NO7SbTe (No. 1) by r2SCAN+D4 -> magnetic moment 0.00 Bohr magnetons per atom
Nb2ReTi (No. 225) by DFT-r2SCAN -> magnetic moment 0.00 Bohr magnetons per atom
BiCl4O4Y3 (No. 25) by r2SCAN+rVV10 -> magnetic moment 0.00 Bohr magnetons per atom
GeIr4P (No. 123) by DFT-r2SCAN -> magnetic moment 0.00 Bohr magnetons per atom
PbZrSn5F16 (Cc) by r2SCAN+rVV10 -> magnetic moment 0.00 Bohr magnetons per atom
AlCl4Zn (No. 147) by DFT-r2SCAN -> magnetic moment 0.00 Bohr magnetons per atom
Pd2SnWS4 (I-42m) by r2SCAN+rVV10 -> magnetic moment 0.00 Bohr magnetons per atom
Cl2Cs2GeI2 (No. 42) by r2SCAN+rVV10 -> magnetic moment 0.00 Bohr magnetons per atom
Li8O6Si (No. 8) by DFT-HSE06 -> magnetic moment 0.00 Bohr magnetons per atom
MoBr2F2 (Cmmm) by rev-vdW-DF2 -> magnetic moment 0.23 Bohr magnetons per atom
Mo3AlSi5 (C2) by DFT-r2SCAN -> magnetic moment 0.00 Bohr magnetons per atom
GaZr3 (No. 82) by DFT-r2SCAN (remark: the magnetic order is undecided) -> magnetic moment 0.14 Bohr magnetons per atom
CaS4Ti2 (No. 2) by DFT-r2SCAN -> magnetic moment 0.00 Bohr magnetons per atom
O5PV (No. 129) by r2SCAN+rVV10 -> magnetic moment 0.00 Bohr magnetons per atom
H2Pd3 (No. 164) by r2SCAN+rVV10 -> magnetic moment 0.00 Bohr magnetons per atom
LiLuS2 (No. 166) by DFT-HSE06 -> magnetic moment 0.00 Bohr magnetons per atom
CuKSr (No. 164) by DFT-PBEsol -> magnetic moment 0.00 Bohr magnetons per atom
AcBi2NaTe (No. 129) by rev-vdW-DF2 -> magnetic moment 0.00 Bohr magnetons per atom
CsSe9W3 (No. 1) by r2SCAN+rVV10 -> magnetic moment 0.00 Bohr magnetons per atom
AgNO3 (No. 61) by r2SCAN+rVV10 -> magnetic moment 0.00 Bohr magnetons per atom
Ag2Br6Zr (No. 148) by r2SCAN+rVV10 -> magnetic moment 0.00 Bohr magnetons per atom
Be3P3Sr (No. 223) by DFT-r2SCAN -> magnetic moment 0.00 Bohr magnetons per atom
BaInP2Zn (No. 166) by DFT-r2SCAN -> magnetic moment 0.00 Bohr magnetons per atom
Br8Ga2Mg (No. 12) by r2SCAN+rVV10 -> magnetic moment 0.00 Bohr magnetons per atom